r2SCAN meta-GGA run on Sr4GeTeI2 in P2/m (remark: doubtful) finished: reciprocal of the direction-averaged inverse hole effective mass = 0.477 mₑ
r2SCAN meta-GGA run on Ca3 Hg1 Te6 Zn2 in P3m1, #156 finished: reciprocal of the direction-averaged inverse hole effective mass = 0.272 mₑ
DFT (PBEsol) run on Cd1 Mg2 O4 Zn1 in Cm, #8 finished: reciprocal of the direction-averaged inverse hole effective mass = 0.834 mₑ, isotropic shear modulus μ (Hill approximation) = 33.33 GPa, E_Hill = 91.37 GPa, Poisson's ratio (Voigt–Reuss–Hill average) = 0.371, longitudinal sound velocity vl (polycrystalline) = 5.876 km s⁻¹
DFT (PBEsol) run on In2Al2PSb2As in C2 finished: reciprocal of the direction-averaged inverse hole effective mass = 0.134 mₑ, isotropic shear modulus μ (Hill approximation) = 28.97 GPa, E_Hill = 74.48 GPa, Poisson's ratio (Voigt–Reuss–Hill average) = 0.285, empirical Vickers hardness estimate = 4.374 GPa
DFT (PBEsol) run on Li1 Na1 S1 Se1 Zn1 in Cm, #8 finished: reciprocal of the direction-averaged inverse hole effective mass = 0.581 mₑ, isotropic shear modulus μ (Hill approximation) = 22.58 GPa, E_Hill = 56.81 GPa, highest phonon frequency at q = 0 for the cell used in the calculation = 441.4 cm^-1, ΔH_mix relative to NaLiZnSe2 (P3m1) and NaLiZnS2 (P3m1) = 5.371 meV atom⁻¹, Poisson's ratio (Voigt–Reuss–Hill average) = 0.258
GFN1-xTB (tight binding) run on B4 N3 P1 in Imm2, #44 finished: reciprocal of the direction-averaged inverse hole effective mass = 1.194 mₑ, highest phonon frequency at q = 0 for the cell used in the calculation = 1217 cm^-1
BEEF-vdW run on Ca2 O3 Zn1 in C2/m, #12 (remark: doubtful) finished: reciprocal of the direction-averaged inverse hole effective mass = 1.744 mₑ
DFT (PBEsol) run on Cs3SO4F in P-43m (remark: doubtful) finished: reciprocal of the direction-averaged inverse hole effective mass = 2.564 mₑ
MVS run on LiAg2Ga3O6 in C2/m finished: reciprocal of the direction-averaged inverse hole effective mass = 1.456 mₑ
mBJ run on Cs2SnS2O8 in R-3m finished: reciprocal of the direction-averaged inverse hole effective mass = 2.250 mₑ
MGGAC run on La1 Li2 Na1 P2 in P-3m1, #164 finished: reciprocal of the direction-averaged inverse hole effective mass = 0.530 mₑ
HLE17 run on AgGaSeTe in Cc finished: reciprocal of the direction-averaged inverse hole effective mass = 0.287 mₑ
DFT (PBEsol) run on Cs2SrMnI5Br in I4mm finished: reciprocal of the direction-averaged inverse hole effective mass = 0.752 mₑ, highest phonon frequency at q = 0 for the cell used in the calculation = 165.1 cm^-1, maximum local spin moment = 4.401 μB
AM05 run on In1 O3 Y1 in Pna21, #33 finished: reciprocal of the direction-averaged inverse hole effective mass = 1.428 mₑ
DFT (PBEsol) run on Cs2 O8 Pb1 Se2 in R-3m, #166 finished: reciprocal of the direction-averaged inverse hole effective mass = 2.728 mₑ, isotropic shear modulus μ (Hill approximation) = 13.71 GPa, E_Hill = 36.11 GPa, elastic constant C11 = 54.38 GPa, elastic constant C12 = 32.05 GPa
AK13 run on As2 O2 Se1 Sr2 Te2 in C2/m, #12 finished: reciprocal of the direction-averaged inverse hole effective mass = 0.294 mₑ
TASK run on S7 Sb8 Te5 in Pm, #6 finished: reciprocal of the direction-averaged inverse hole effective mass = 0.673 mₑ
HSE06+D3(BJ) run on At3 Br1 Hf4 N4 in Fmm2, #42 (remark: doubtful) finished: reciprocal of the direction-averaged inverse hole effective mass = 0.409 mₑ
r2SCAN meta-GGA run on Ag1 B1 C4 N2 P2 in Cmm2, #35 finished: reciprocal of the direction-averaged inverse hole effective mass = 1.774 mₑ, highest phonon frequency at q = 0 for the cell used in the calculation = 2308 cm^-1
r2SCAN-L run on La1 N2 O1 Ta1 in Ima2, #46 finished: reciprocal of the direction-averaged inverse hole effective mass = 1.569 mₑ
r2SCAN meta-GGA run on Al1 Cd1 S1 Sb1 in R3m, #160 finished: reciprocal of the direction-averaged inverse hole effective mass = 0.230 mₑ
rMGGAC run on Pb2HfSnO6 in R3 finished: reciprocal of the direction-averaged inverse hole effective mass = 0.721 mₑ
DFT (PBEsol) run on Al1 Ga1 N4 Sc2 in C2/m, #12 finished: reciprocal of the direction-averaged inverse hole effective mass = 0.602 mₑ, isotropic shear modulus μ (Hill approximation) = 133.6 GPa, E_Hill = 334.8 GPa, Poisson's ratio (Voigt–Reuss–Hill average) = 0.254, longitudinal sound velocity vl (polycrystalline) = 8.965 km s⁻¹
r2SCAN meta-GGA run on Au1 Rb1 S2 in P4/mbm, #127 (remark: doubtful) finished: reciprocal of the direction-averaged inverse hole effective mass = 1.002 mₑ